First-principles data

We ran DFT-r2SCAN on URuB$_4$ in Cmmm and found that its a-axis length is 7.290 Å, its b lattice parameter is 9.367 Å, its lattice parameter c is 3.516 Å, its volumetric mass density is 10.58 g/cc, its average nearest-neighbor distance ⟨d$_{NN}$⟩ is 1.972 Å and its min. internuclear distance is 1.733 Å.
When a neutral missing vanadium atom (next to 4 V and 4 W) in V$_3$W in Fm$\bar{3}$m (32 atoms per supercell) is calculated with DFT-r2SCAN, the avg. 1NN radial relaxation around the defect (+ outward, − inward) is -0.115 Å and the max. displacement of host atoms is 0.124 Å.
When MgAu$_5$Al$_2$ in Cmmm is calculated with DFT-r2SCAN, the mean separation ⟨d⟩ between gold and its 12 closest neighbors is 2.922 Å.
When TiBi in P4/nmm is calculated with r²SCAN+D3(BJ), the DOS within ~0.2 eV of E$_F$ is 0.697 states/eV per atom and the ⟨v$_F$⟩ is 4.573 10⁵ m/s.
We ran BEEF-vdW on the CdS (101) surface in P4$_2$/mnm (10.7 Å thick layer) and found that its computed E$_g$ (direct) is 1.716 eV. In experiments on bulk CdS (P63mc), the band gap is 2.4 eV (bulk).
When Bi substituting for Ti (site 2 of 3) in Ti2CrN3 in C2/m (25% Bi) is calculated with DFT-PBEsol, the DOS within ~0.4 eV of E$_F$ is 0.461 states/eV per atom, the spin polarisation near the Fermi level is 9.50 %, the total spin moment m$_s$ of the cell is 3.22 μ_B and the largest single-site spin moment (m$_{max}$) is 1.682 μ_B.
We ran DFT (LDA) on a neutral Pt vacancy (4-fold site) in Y2Pt3PdGa4 in P-4m2 (30-atom cell) and found that its DOS within ~0.4 eV of E$_F$ is 0.566 states/eV per atom.
We ran PBEsol+DMFT on MnC2N2S2 in P-1, No. 2 and found that its largest lasting magnetic moment of any d shell in the paramagnetic regime is 4.739 μ_B and its largest instantaneous d-electron local moment is 4.767 μ_B.